Computed values

LAK on r2SCAN geometries predicts that the metal atom (of those within 4 Å) whose 1s level changes most at interstitial H (charge +1) in a-InGaZnO4 model prepared by cooling at 270 K/ps (remark: such values missed their lab check; a learned potential made the glass; some sites include a lasting rearrangement of the glass) has a size of the quadrupole coupling C_Q of ⁷¹Ga (mean over 14 sites where that is Ga) of 16.7 MHz, a size of the quadrupole coupling C_Q of ⁷¹Ga (lowest of 14 sites where that is Ga) of 6.3 MHz, a size of the quadrupole coupling C_Q of ⁷¹Ga (highest of 14 sites where that is Ga) of 28.6 MHz, a scatter (1σ) of the size of the quadrupole coupling C_Q of ⁷¹Ga (over 14 sites where that is Ga) of 6.8 MHz, a size of the quadrupole coupling C_Q of ⁷¹Ga (mean over the 10 sites where it's bonded to 4 O) of 16.6 MHz and a size of the quadrupole coupling C_Q of ⁷¹Ga (mean over the 4 sites where it's bonded to 5 O) of 16.9 MHz.
LAK on r2SCAN geometries gives the nearest metal to an H on metal at an O vacancy holding two H (charge 0) in non-crystalline In–Ga–Zn oxide with [In]:[Ga]:[Zn] = 1:2:1 (remark: such values missed their lab check; a learned potential made the glass; some sites include a lasting rearrangement of the glass) a size of the quadrupole coupling C_Q of ⁷¹Ga (highest of 9 sites where that is Ga) of 26.0 MHz, a scatter (1σ) of the size of the quadrupole coupling C_Q of ⁷¹Ga (over 9 sites where that is Ga) of 6.7 MHz, a size of the quadrupole coupling C_Q of ⁷¹Ga (mean over the 5 sites where it's bonded to 3 O and 1 H) of 19.7 MHz and a size of the quadrupole coupling C_Q of ⁷¹Ga (mean over the 4 sites where it's bonded to 4 O and 1 H) of 17.0 MHz.